First-principles data

crystal & space group & method & remark & result \\
\hline
LaRh3Ga2 & P6/mmm & PBE & - & cell volume per atom 17.9 Å^3/atom \\
magnesium germanide Mg$_3$Ge & Fm$\bar{3}$m, cubic & PBEsol & - & net spin moment 0.00 μ_B/atom \\
zirconium boride ZrB$_6$ & Pm$\bar{3}$m, cubic & r2SCAN & - & crystal density 3.86 g/cm3; energy relative to the most stable decomposition products 383 meV per atom; cohesive energy E$_c$ 6.19 eV per atom \\
CsSi4(SeH)3Se7 & R3 & r2SCAN, of the electrons alone, at long wavelengths & - & real part of the refractive index 1.989; double refraction 0.033 \\
Li-Bi compound LiBi$_2$ & Fm$\bar{3}$m, cubic & r2SCAN+rVV10 & - & cell volume per atom 26.9 Å^3/atom \\
niobium beryllium germanide Nb$_2$BeGe & P2$_1$/m, monoclinic & r2SCAN & - & cell volume per atom 14.7 Å^3/atom \\
calcium magnesium silicide Ca$_2$Mg$_5$Si$_4$ & Immm, orthorhombic & r2SCAN & - & crystal density 2.23 g/cm3; cohesive energy E$_c$ 3.11 eV per atom; total DOS at the Fermi energy 0.135 per eV per atom \\
magnesium hafnium nitride MgHfN$_2$ & R$\bar{3}$m, rhombohedral & r2SCAN & - & calculated band-gap energy 1.58 eV \\
Sm-Hg compound SmHg$_2$ & P6/mmm, hexagonal & r2SCAN & - & crystal density 12.39 g/cm3; energy relative to the most stable decomposition products -22 meV per atom; total DOS at the Fermi energy 0.57 per eV per atom \\
HfTe$_6$Cl$_6$ & Pbcm, orthorhombic & r2SCAN+rVV10 & - & static dielectric constant κ 17.1 \\
Ti-Nb-Hg-In compound Ti$_3$Nb$_3$HgIn & Pmm2, orthorhombic & anisotropic Eliashberg theory in PBEsol & - & anisotropic Eliashberg T$_c$ 1.8 K \\
rubidium mercury oxide Rb$_2$HgO$_2$ & I4/mmm, tetragonal & r2SCAN & without LO-TO splitting & highest Γ-point phonon frequency 600 1/cm \\